The (11-20) surface of InGaAsSb (P3m1) (6.4 Å film) was studied in GGA-PBEsol, where its surface energy equals 0.38 J/m2.
Within r²SCAN, the (010) surface of Ga3P2As (Cm) (17.5 Å film) (remark: doubtful: it includes the strain energy of another functional's geometry) is found to have a surface energy of 0.80 J/m2.
Within PBEsol+D3, a (0001)-oriented surface of β-Ge<sub>3</sub>N<sub>4</sub> (No. 176) (film thickness 7.7 Å) (remark: doubtful: it includes the strain energy of another functional's geometry) is found to have a surface energy of 2.37 J/m2.
A (110)-oriented surface of ordered Hf<sub>0.5</sub>Ti<sub>0.5</sub>Si<sub>2</sub> (No. 22) (film thickness 8.5 Å) was studied in GGA-PBEsol (remark: doubtful: it includes the strain energy of another functional's geometry), where its surface energy equals 2.39 J/m2.
Within GGA-PBE, a (100)-oriented surface of In<sub>2</sub>GaAs<sub>3</sub> (No. 44) (film thickness 6.3 Å) (remark: doubtful: it includes the strain energy of another functional's geometry) is found to have a surface energy of 0.49 J/m2.
Within GGA-PBE, the (110) surface of CuNi (P4/mmm) (7.0 Å film) (remark: doubtful: it includes the strain energy of another functional's geometry) is found to have a surface energy of 1.82 J/m2.
The (001) surface of CrB (Cmcm) (5.8 Å film) was studied in GGA-PBEsol (remark: doubtful), where its surface energy equals 4.35 J/m2.
The (11-20) surface of wurtzite AlAs (P63mc) (10.0 Å film) was studied in GGA-PBEsol, where its surface energy equals 0.73 J/m2.
A (110)-oriented surface of NiCuAl<sub>2</sub> (No. 123) (film thickness 4.1 Å) was studied in GGA-PBEsol, where its surface energy equals 1.53 J/m2.
Within GGA-PBE, a (110)-oriented surface of ordered Ta<sub>0.25</sub>Nb<sub>0.75</sub> (No. 225) (film thickness 11.6 Å) (remark: doubtful: it includes the strain energy of another functional's geometry) is found to have a surface energy of 2.15 J/m2.
Within r²SCAN, the (100) surface of Hf3Zr2TiN6 (C2/m) (14.2 Å film) (remark: doubtful: it includes the strain energy of another functional's geometry) is found to have a surface energy of 2.86 J/m2.
The (100) surface of GeSiO4 (Pmn21) (6.9 Å film) was studied in GGA-PBEsol (remark: doubtful: it includes the strain energy of another functional's geometry), where its surface energy equals 2.41 J/m2.
Within PET-OMat-S (machine-learned potential), a (001)-oriented surface of YP (No. 225) (film thickness 8.4 Å) is found to have a surface energy of 0.74 J/m2.
Within GGA-PBE, a (11-20)-oriented surface of PdAu (No. 166) (film thickness 5.7 Å) is found to have a surface energy of 1.27 J/m2.
A (001)-oriented surface of epsilon-CoSi (film thickness 8.9 Å) was studied in DFT-LDA (remark: doubtful: it includes the strain energy of another functional's geometry), where its surface energy equals 2.37 J/m2.
Within SevenNet-l3i5 (machine-learned potential), a (001)-oriented surface of fcc Ni (film thickness 6.9 Å) is found to have a surface energy of 2.29 J/m2. As measured, Ni (Fm-3m) has a mean surface energy of 1.82 J/m².
A (110)-oriented surface of Li<sub>3</sub>Sb (No. 225) (film thickness 4.6 Å) was studied in GGA-PBE (remark: doubtful: it includes the strain energy of another functional's geometry), where its surface energy equals 0.51 J/m2.
A (110)-oriented surface of ordered Ta<sub>0.5</sub>Nb<sub>0.5</sub>C (No. 123) (film thickness 6.6 Å) was studied in MACE-MPA-0 (machine-learned potential), where its surface energy equals 1.81 J/m2.
Within GGA-PBEsol, a (10-10)-oriented surface of SiC (No. 194) (film thickness 12.4 Å) is found to have a surface energy of 3.33 J/m2. As measured, SiC (hexagonal, P63mc) has a mean surface energy of 3 J/m².
A (010)-oriented surface of ordered NiGe<sub>0.5</sub>Si<sub>0.5</sub> (No. 26) (film thickness 11.2 Å) was studied in PET-OMat-S (machine-learned potential), where its surface energy equals 1.80 J/m2.
The (100) surface of PtNiGeSi (Pmn21) (5.3 Å film) was studied in PET-OMat-S (machine-learned potential), where its surface energy equals 1.30 J/m2.
Within r²SCAN, a (001)-oriented surface of Ni<sub>3</sub>In<sub>2</sub>Bi<sub>2</sub> (No. 12) (film thickness 10.5 Å) is found to have a surface energy of 0.56 J/m2.
Within DFT-LDA, a (11-20)-oriented surface of CdHgSSe (No. 160) (film thickness 8.6 Å) (remark: doubtful: it includes the strain energy of another functional's geometry) is found to have a surface energy of 0.36 J/m2.
Within PET-MAD-S 1.6 (machine-learned potential), a (100)-oriented surface of Ag (No. 12) (film thickness 5.9 Å) is found to have a surface energy of 1.10 J/m2. When Ag (Fm-3m) is measured, the mean surface energy is 1.14 J/m² (crystal-vapour).